Within r2SCAN meta-GGA, interstitial Cl in rutile TiO2 in P42/mnm (remark: the guest may have taken a host atom's site) is found to have a shortest Cl–O separation, defect charge +5 of 1.49 Å.